## amorphous SiO2 surface with an OH density of 4.1 nm⁻², (cyclopentadienyl)tris(dimethylamido)hafnium adsorbed on a full inhibitor layer of 1,2,4-triazole (bound by triazole + OH* → C2H2N3* + H2O; 3.4 per nm²), less one molecule per cell,, in-plane cell area 1.45 nm², pressure of the gas 10 Pa
transition-state theory on ωB97M-V//r2SCAN+rVV10 results
remark: not checked against measurements; one patch of a glass that a learned potential made; the slab has a lower form; with estimated vibrations
log10(θ) at adsorption-desorption equilibrium for the intact molecule, 250 °C, reactions ignored: -6.1

## amorphous InGaZnO4 surface with an OH density of 6.9 nm⁻², Mo(CO)6 adsorbed, in-plane cell area 1.16 nm², pressure of the gas 10 Pa
transition-state theory on rev-vdW-DF2//r2SCAN+rVV10 results
remark: not checked against measurements; one patch of a glass that a learned potential made; the slab has a lower form
log10(θ) at adsorption-desorption equilibrium for the intact molecule, 250 °C, reactions ignored: -8.0